| Compound | Space group | Case | Functional | Remark | Result |
|---|---|---|---|---|---|
| cubic ordered In$_{0.25}$Al$_{0.75}$P | No. 215 | point defect Nb$_{Al}$, chemically ordered alloy | r2SCAN with HSE06 band edges | such peaks were too low in GaN | vertical emission energy for radiative electron capture by the +1 state 1.15 eV |
| 4H-SiC | No. 186 | point defect Ta$_{Si}$, 4H polytype, charge -1, spin 1, on the quasi-cubic site of Si, about C3v symmetry, nucleus: Ta with 5 C at 2.07 to 2.77 Å, part of the defect and with the most spin | r2SCAN on HSE06 geometries | - | spin density integrated over the atom's Voronoi cell 1.010 electrons |
| orthorhombic NiSi | No. 62 | V_Si–I complex, 6 Ni and 3 Si around I, counting Si vacancy formation relative to pure Si, I supplied by HI with loss of H$_{2}$ | r2SCAN+rVV10 on rescaled r2SCAN geometries | not checked against measurements | dissolution energy neglecting zero-point vibrations 4.05 eV; dissolution energy with r2SCAN zero-point correction 4.07 eV |
| (2×2) phase of fcc-site O on Ir(111) at 1/4 ML coverage | - | Cl atom (bonded to Ir of the surface) of reacted MoCl5 (split into Cl4Mo (on Ir and O) and Cl (on Ir)), at a coverage of 0.98/nm² | PBEsol ΔSCF on r2SCAN+rVV10 geometries | not checked against measurements; other products may be lower | ΔBE(Cl 2p3/2) vs. Cl bonded to H in HCl(g) (adsorbate-free surface work function Φ added) -4.66 eV |
| amorphous HfO$_{2}$/amorphous InGaZn$_{4}$O$_{7}$ heterostructure | - | Zn atom (bonded to 3 O at 1.86 to 1.91 Å; 2.9 Å from the defect's centre; 5.9 Å into the amorphous InGaZn4O7 from the interface) at an O vacancy (charge +2; 5.5 Å into the amorphous InGaZn4O7 from the interface) in a stack | PBEsol ΔSCF on HSE06 geometries | atoms' shifts narrowly missed their lab check; one small model of the interface; includes a wider rearrangement of the stack | ΔBE(Zn 2p) vs. the interior mean of defect-free amorphous InGaZn$_{4}$O$_{7}$ 1.03 eV; initial-state Zn 2p CLS vs. the mean line of the defect-free a-InGaZn$_{4}$O$_{7}$ interior 1.16 eV; screening contribution to the Zn 2p binding-energy shift with respect to the average inside the a-InGaZn$_{4}$O$_{7}$ without the defect -0.13 eV |
| clean anatase-TiO$_{2}$(101) slab | - | Cl atom (bonded to Ta; 4.2 Å above the adsorbate-free surface's top heavy atom) of intact adsorbed TaCl5, at a coverage of 0.86/nm² | PBEsol ΔSCF on r2SCAN+rVV10 geometries | not checked against measurements | core-level Cl 2p3/2 binding-energy shift relative to Cl bonded to Ta in gaseous TaCl$_{5}$, a mean over 5 such atoms -2.14 eV |
| cubic TiN | No. 225 | freestanding 1.06-nm-thick (100)-oriented thin film, 5 atomic planes, ordered array of 5.6 O adatoms per nm² on the upper surface | r²SCAN | not checked against measurements; partly reconstructed from the ideal cut | oxygen adsorption energy ΔE$_{ads}$ per adatom (referenced to ½ O$_{2}$, negative if favorable, without zero-point correction) -2.78 eV |
| splitting of surface-bound AlF into adsorbed aluminum and fluorine atoms on Rh(100) | - | - | r2SCAN+rVV10//rev-vdW-DF2 | this method puts whole depositions too far uphill | Δ$_{r}$E for separately adsorbed species 1.60 eV |
| bare amorphous HfO$_{2}$ substrate | - | Cl atom (bonded to Hf of the surface) of reacted HfCl4 (split into Cl3Hf (on Hf and O) and Cl (on Hf)), at a coverage of 0.84/nm² | PBEsol ΔSCF on r2SCAN+rVV10 geometries | not checked against measurements; one small patch, and a learned potential made the glass; other products may be lower | Cl 2p3/2 binding energy shift relative to Cl bonded to Hf in gas-phase HfCl$_{4}$ -2.96 eV |
| oxygen interstitial (O_i) in the vicinity of the SiO$_{2}$–4H-SiC(11-20) interface | - | located 1.7 Å inside the amorphous SiO$_{2}$ layer from interface 1, coordinated by 1 O + 1 Si at charge 0 and by 2 Si at charge -2 | HISS | one site in one model; shallow levels aren't counted; its rebonding leaves an atom further out short of a bond; its depth differs with its charge | thermodynamically stable charge state with E$_{F}$ at the 4H-SiC valence band maximum 0.00 e; thermodynamically stable charge state with the Fermi level at the 4H-SiC CBM -2 e |
| InGaZnO4 (R3m) with Lu on 11.1% of the Zn sites (1.4×10²¹ cm⁻³) | - | crystal with Ga and Zn in separate layers, periodic array of neutral dopants, at the undoped r2SCAN lattice, no spin-orbit coupling | TASK on r2SCAN geometries | the same calculation in HSE06 missed its lab check | theoretical energy gap change due to doping, between the band edges of host character 0.140 eV |
| GaAs | - | Be$_{Ga}$–H$_{i}$ complex, charge 0, atom: As with 1 Be at 2.23 Å and 3 Ga at 2.45 Å, 2.2 Å from the defect | PBEsol ΔSCF on r2SCAN geometries | such values missed their lab check; one k-point can split like atoms by about 0.3 eV | As 3d core-level shift relative to the perfect crystal -0.13 eV |
| C-type Sc$_{2}$O$_{3}$ | - | Ga$_{Sc}$–Va$_{Sc}$ complex, lowest-energy structure on the migration pathway | GGA-PBEsol | a rival form or path lies close; not checked against measurements | lowest eigenvalue of the elastic dipole tensor in charge state -3, with the Fermi level at the VBM (positive for lattice expansion) 4.3 eV; elastic dipole tensor, middle principal component, q = -3, E$_{F}$ at VBM, positive if the defect expands the lattice 4.8 eV; elastic dipole tensor, max. principal value (q = -3, E$_{F}$ at VBM, > 0 for expansion) 10.1 eV |
| amorphous Ga$_{2}$O$_{3}$ | - | O atom (bonded to 3 Ga; 3.61 Å from the defect) at interstitial H (charge -1; as a hydroxyl; nearest metals Ga at 2.4 Å, Ga at 2.4 Å, Ga at 2.5 Å, Ga at 3.0 Å and Ga at 3.2 Å) | r²SCAN | not checked against measurements; a learned potential made the glass; metals trap two of the electrons; without the cell's charged background, about 0.2 eV higher per unit of positive charge; with the core hole its sign may differ | O 1s binding energy shift in the initial-state approximation, relative to the O mean in the pristine film 0.30 eV; initial-state O 1s core-level shift (CLS) from the same atom's binding energy in the pristine structure -0.20 eV |
| near-interfacial O_i defect in an a-Al$_{2}$O$_{3}$/a-InGaZnO$_{4}$ stack | - | a-InGaZnO$_{4}$, distance to interface 2: 3.0 Å, bonded neighbors at q = 0: 1 In, 1 O, 1 Zn, at q = -2: 1 Al, 2 In, 1 Zn | HSE | one site in one model; its depth differs with its charge | spin-only total magnetic moment of the supercell, charge state -1 1 μ_B; distance from the O atom to its nearest bonded neighbor, Al, in the -1 charge state 1.861 Å; intrinsic atomic orbital (IAO) partial charge of O in charge state -1 -0.59 e; highest Hirshfeld atomic spin density, on O, q = -1 0.66 μ_B |
| SiH$_{2}$I on Si-terminated Mo$_{3}$Si(110) with 8.9 preadsorbed Si atoms per nm² | - | surface cell area 1.35 nm² | RPBE//rev-vdW-DF2 | the same calculation in rev-vdW-DF2 missed its lab check on clean surfaces | E$_{form}$ (ref. SiH$_{4}$(g), HI(g), H$_{2}$(g)) -0.78 eV |